First-principles data

Task: estimate the HSE06 result for Cu3TaSe2S2 in Cmm2.
Answer: κ_ph(300 K) along a from HSE06 Boltzmann transport calculations 4.99 W/(m·K), BTE-calculated LTC along the b axis at 300 K using HSE06 4.48 W/(m·K), BTE-predicted c-direction phonon thermal conductivity κ_ph at 300 K in HSE06 4.49 W/(m·K), phonon mean free path at which the normalized cumulative κ_L reaches 0.5 (BTE with HSE06, T = 300 K) 82.8 nm, average isotopically pure lattice thermal conductivity at 300 K (BTE, HSE06) 4.72 W/(m·K) and relative weight of the four-phonon channel in the scattering of phonons that carry heat, from HSE06-based Boltzmann transport at 300 K 13.7 %

Q: What does HSE06 give for InGaSe3 in P6_1?
A: The calculated band-gap energy is 2.30 eV.